First-principles data

| compound | space group | system | theory | remark | result | lab value |
|---|---|---|---|---|---|---|
| SrAg2GeS4 | I222 | - | r2SCAN | - | energy of formation -0.89 eV/atom | - |
| InSe3YZn | Cmcm | - | r²SCAN+rVV10 | has imaginary modes | most imaginary phonon frequency -10 cm-1; highest phonon frequency 244 cm-1; highest longitudinal phonon frequency at gamma 244 cm-1 | - |
| nadorite (ClO2PbSb) | - | - | r2SCAN | - | electronic permittivity 5.18; ionic permittivity 21.9; refractive index 2.28; birefringence 0.107; reflectance below the gap 0.152; electronic polarisability 13.2 Å³ per formula unit | refractive index = 2.35 (nadorite, at 589 nm) |
| As2Rb2Sn | Ibam | - | r²SCAN and r²SCAN+rVV10 | - | static permittivity 10.5 | - |
| ordered Mg0.5Zn0.5S | I-42d | - | r2SCAN | - | elastic constant (C11) 90.1 GPa; elastic constant (C12) 57.5 GPa; elastic constant (C13) 58.6 GPa; elastic constant (C33) 87.3 GPa; elastic constant (C44) 39.2 GPa; elastic constant (C66) 36.7 GPa | - |
| Bi2Ca2Mg | Cmc2_1 | for T = 300 K | r²SCAN+rVV10 | - | cubic forces at classical thermal displacements percent of harmonic 19; four phonon percent of heat carrying phonons scattering 18; tunnelling percent of conductivity 9 | - |
| MnO12P3Ti2 | R-3c | - | HSE06 | - | electronic permittivity 10.4; refractive index 3.23; birefringence 3.179; reflectance below the gap 0.278; electronic polarisability 40.7 Å³ per formula unit | - |
| O15Sr5Ta4 | P-3c1 | - | r2SCAN | - | mean on site force constant (Sr) 111 N/m; mean on site force constant (Ta) 563 N/m; mean on site force constant (O) 211 N/m | - |
| SrMg2VF8 | Cmmm | - | r²SCAN+U and HSE06 | - | static permittivity 7.1 | - |
| Ca2MoO6Zn | P2_1/c | conduction electrons | r²SCAN with spin–orbit coupling | - | Seebeck coefficient at 900 K (doping 1e+18 per cm³) -840 μV/K; Seebeck coefficient at 900 K (doping 1e+19 per cm³) -641 μV/K; Seebeck coefficient at 900 K (doping 1e+20 per cm³) -443 μV/K; Seebeck coefficient at 900 K (doping 1e+21 per cm³) -249 μV/K | - |
| MgMnTi2O6 | R3 | at 300 K | r²SCAN+U | - | lattice thermal conductivity (a) 8.6 W/(m K); lattice thermal conductivity (b) 8.6 W/(m K); lattice thermal conductivity (c) 7.6 W/(m K) | - |
| Nb2O9Sr4 | P6_3/m | conduction electrons | r²SCAN with spin–orbit coupling | - | Seebeck coefficient at 900 K (doping 1e+18 per cm³) -766 μV/K; Seebeck coefficient at 900 K (doping 1e+19 per cm³) -567 μV/K; Seebeck coefficient at 900 K (doping 1e+20 per cm³) -369 μV/K; Seebeck coefficient at 900 K (doping 1e+21 per cm³) -172 μV/K | - |
| TlFeBr3 | Pnma | at 300 K | r²SCAN+U+rVV10 | - | median speed (heat carriers along the worst direction) 1.2 km/s; median lifetime (heat carriers along the worst direction) 10 ps | - |
| AgAuCr2Se4 | P-6m2 | - | r²SCAN and PBEsol+U | - | highest polar longitudinal frequency 309 cm-1 | - |
| ordered K1.5Na0.5ThO3 | C2/c | - | r2SCAN | - | highest polar longitudinal frequency 558 cm-1 | - |
| BaLa2In2S7 | Pbam | electrons | r²SCAN with spin–orbit coupling | - | Seebeck coefficient at 600 K (doping 1e+18 per cm³) -426 μV/K; Seebeck coefficient at 600 K (doping 1e+19 per cm³) -236 μV/K; Seebeck coefficient at 600 K (doping 1e+20 per cm³) -105 μV/K | - |